Relaxed structures from a DFT study of F at the (20-21)[1-210] symmetric tilt grain boundary in hcp Ru

They can include metastable forms and reference structures, such as a clean host or a free molecule. Learned potentials proposed many of the starting structures, and made any amorphous part.

A bicrystal and its third vector (FRu131), relaxed in r2SCAN:
132
Lattice="8.1123 0 0 -4.0562 8.8405 -0.0022 0 -0.0062 25.0499" pbc="T T T"
Ru 1.35 1.647 0.002
Ru 6.759 1.647 0.002
Ru -1.353 8.22 0
Ru 1.35 8.22 0
Ru 4.055 8.22 0.001
Ru -1.354 4.108 1.176
Ru 1.351 4.107 1.176
Ru 4.055 4.105 1.178
Ru -2.706 6.348 1.33
Ru -0.002 6.348 1.329
Ru 2.703 6.348 1.33
Ru 4.055 0 2.202
Ru 6.759 -0.001 2.202
Ru -2.706 8.839 2.2
Ru -0.002 2.243 2.37
Ru 2.701 2.245 2.375
Ru 5.408 2.245 2.375
Ru -0.002 4.71 3.388
Ru 2.702 4.713 3.389
Ru 5.407 4.713 3.389
Ru -1.352 6.994 3.519
Ru 1.349 6.994 3.519
Ru 4.055 6.994 3.518
Ru -0.002 0.611 4.484
Ru 2.703 0.61 4.484
Ru 5.406 0.61 4.484
Ru 1.354 2.861 4.663
Ru 4.055 2.86 4.662
Ru 6.755 2.861 4.663
Ru -1.35 5.347 5.613
Ru 1.347 5.347 5.613
Ru 4.055 5.346 5.616
Ru -2.702 7.609 5.804
Ru -0.001 7.602 5.81
Ru 2.699 7.609 5.804
Ru 1.351 1.225 6.727
Ru 4.055 1.222 6.73
Ru 6.758 1.225 6.727
Ru -0.001 3.487 6.918
Ru 2.69 3.496 6.937
Ru 5.419 3.496 6.937
Ru -2.704 5.983 7.863
Ru -0.001 5.963 7.89
Ru 2.702 5.983 7.863
Ru 4.055 8.22 8.046
Ru -1.353 8.214 8.06
Ru 1.35 8.214 8.06
Ru 2.708 1.835 9.009
Ru 5.401 1.835 9.009
Ru -0.001 1.859 9.014
Ru -1.371 4.126 9.135
Ru 1.368 4.126 9.135
Ru 4.055 4.116 9.127
Ru 4.055 6.622 10.138
Ru -1.345 6.595 10.183
Ru 1.342 6.595 10.183
Ru 1.362 0.005 10.325
Ru 6.747 0.005 10.325
Ru -0.001 8.813 10.337
Ru 1.386 2.464 11.205
Ru 4.055 2.477 11.196
Ru 6.724 2.464 11.205
Ru 2.764 4.748 11.332
Ru 5.345 4.748 11.332
F -0.002 4.06 11.655
Ru -0.001 0.608 12.527
Ru 2.701 0.611 12.529
Ru 5.408 0.611 12.529
Ru -2.705 7.178 12.512
Ru -0.001 7.176 12.52
Ru 2.702 7.178 12.512
Ru -0.001 4.731 13.663
Ru 2.699 4.71 13.669
Ru 5.411 4.71 13.669
Ru 1.359 2.467 13.863
Ru 4.055 2.477 13.859
Ru 6.751 2.467 13.863
Ru -2.706 8.809 14.723
Ru -0.001 8.828 14.72
Ru 2.703 8.809 14.723
Ru -1.347 6.577 14.876
Ru 1.344 6.577 14.876
Ru 4.055 6.565 14.885
Ru -1.343 4.122 15.878
Ru 1.34 4.122 15.878
Ru 4.055 4.116 15.908
Ru -0.001 1.827 16.036
Ru 2.701 1.842 16.041
Ru 5.408 1.842 16.041
Ru -1.352 8.216 16.995
Ru 1.349 8.216 16.995
Ru 4.055 8.211 16.999
Ru -2.703 5.962 17.176
Ru -0.001 5.967 17.177
Ru 2.7 5.962 17.176
Ru -0.001 3.477 18.124
Ru 2.703 3.477 18.131
Ru 5.406 3.477 18.131
Ru 1.35 1.217 18.324
Ru 4.055 1.216 18.324
Ru 6.76 1.217 18.324
Ru -2.705 7.598 19.243
Ru -0.001 7.599 19.243
Ru 2.702 7.598 19.243
Ru -1.352 5.337 19.435
Ru 1.349 5.337 19.435
Ru 4.055 5.338 19.434
Ru 1.349 2.852 20.385
Ru 4.055 2.852 20.385
Ru 6.761 2.852 20.385
Ru -0.001 0.6 20.57
Ru 2.702 0.602 20.569
Ru 5.407 0.602 20.569
Ru -1.353 6.984 21.53
Ru 1.35 6.984 21.53
Ru 4.055 6.982 21.53
Ru -0.001 4.702 21.663
Ru 2.702 4.702 21.662
Ru 5.407 4.702 21.662
Ru -0.001 2.233 22.682
Ru 2.703 2.236 22.681
Ru 5.406 2.236 22.681
Ru -2.705 8.829 22.844
Ru -0.001 8.831 22.845
Ru 2.702 8.829 22.844
Ru -2.706 6.338 23.72
Ru -0.001 6.338 23.719
Ru 2.703 6.338 23.72
Ru -1.354 4.099 23.876
Ru 1.351 4.099 23.876
Ru 4.055 4.1 23.877
Ru 4.055 1.64 25.044
